When orthorhombic BaPd₂Ga in Pmmn is calculated with TM, the mean density of states in a window of roughly ±0.2 eV centred on E_F is 0.377 states/eV per atom.